{"compound": "a-SiO2 with an OH site density of 4.1 sites/nm²", "system": "reaction butanal → C4H8O* (in which the surface's O-Si bond parts), 1.45 nm² cell", "method": "optB88-vdW//r²SCAN+rVV10", "remark": "not checked against measurements; one patch of a glass that a learned potential made; the slab has a lower form", "E(adsorbed products) − E(separated reactants) [eV]": -1.51}
{"compound": "low-density amorphous InGaZnO4 (5.53 g/cm³)", "system": "In atom (neighbours O at 2.06, 2.14, 2.21 and 2.63 Å; H at 1.69 Å; nearest metal In at 3.17 Å; 1.69 Å from the defect) at an O vacancy holding two H (charge 0; as two H on metals; the missing O was bonded to 1 In, 1 Ga and 1 Zn; nearest metals Zn at 2.6 Å, In at 2.6 Å, Ga at 2.7 Å, Zn at 2.9 Å and Zn at 3.2 Å)", "method": "r²SCAN ΔSCF", "remark": "not checked against measurements; a learned potential made the glass", "In 3d chemical shift in binding energy, referenced to the average of all In sites in the defect-free film [eV]": 0.07}